First-principles data

| Formula | Space group | Functional | Result |
|---|---|---|---|
| PbMgZnSe3 | P3m1 | DFT (PBEsol) | atomic volume 28.2 Å³ per atom |
| Sr2TeBr2 | #166 | DFT-LDA | ΔEf -2.16 eV/atom |